{"formula": "hexagonal TaRh3", "sg": "P6_3/mmc", "xc": "HSE", "remark": "without LO-TO splitting", "highest-frequency Γ mode without LO–TO splitting [cm^-1]": 262}
{"formula": "orthorhombic K2CdTe2", "sg": "Ibam", "xc": "r²SCAN", "remark": "without LO-TO splitting", "highest-frequency Γ mode without LO–TO splitting [cm^-1]": 158}
{"formula": "tetragonal CaMg2Pd3", "sg": "P4/mmm", "case": "lattice fixed to that of CaMg2Ag3", "xc": "HSE", "remark": "without LO-TO splitting", "highest-frequency Γ mode without LO–TO splitting [cm^-1]": 216}
{"formula": "tetragonal Ta8Co3C", "sg": "P422", "xc": "r²SCAN", "remark": "without LO-TO splitting", "highest-frequency Γ mode without LO–TO splitting [cm^-1]": 371}
{"formula": "rhombohedral BeZn4S4Te", "sg": "R3m", "xc": "r²SCAN", "remark": "without LO-TO splitting", "highest-frequency Γ mode without LO–TO splitting [cm^-1]": 592}
{"formula": "tetragonal Cs2SnCl5I", "sg": "I4mm", "case": "lattice fixed to that of Cs2GeCl5I", "xc": "N12", "remark": "without LO-TO splitting", "highest-frequency Γ mode without LO–TO splitting [cm^-1]": 290}
{"formula": "rhombohedral Al2Se3", "sg": "R-3c", "case": "lattice fixed to that of Cr2Se3", "xc": "r²SCAN", "remark": "without LO-TO splitting", "highest-frequency Γ mode without LO–TO splitting [cm^-1]": 372}
{"formula": "rhombohedral MgTaN2", "sg": "R-3m", "xc": "r²SCAN", "remark": "without LO-TO splitting", "highest-frequency Γ mode without LO–TO splitting [cm^-1]": 700}
{"formula": "tetragonal MgLu2SiO6", "sg": "I4/m", "xc": "r²SCAN", "remark": "without LO-TO splitting", "highest-frequency Γ mode without LO–TO splitting [cm^-1]": 831}
{"formula": "monoclinic ScInAl2N4", "sg": "C2/m", "case": "ε_biax = +1.6% in the (100) plane", "xc": "r²SCAN", "remark": "without LO-TO splitting", "highest-frequency Γ mode without LO–TO splitting [cm^-1]": 654}
{"formula": "orthorhombic Cu2ZnSiSe2Te2", "sg": "Fmm2", "case": "+1% strain applied along the [001] axis", "xc": "GGA-PBEsol", "remark": "without LO-TO splitting", "highest-frequency Γ mode without LO–TO splitting [cm^-1]": 367}
{"formula": "orthorhombic Ti6Cd2Cu", "sg": "Fmmm", "case": "uniaxially strained by +2.25% along [010], zero transverse strain", "xc": "GGA-PBEsol", "remark": "without LO-TO splitting", "highest-frequency Γ mode without LO–TO splitting [cm^-1]": 271}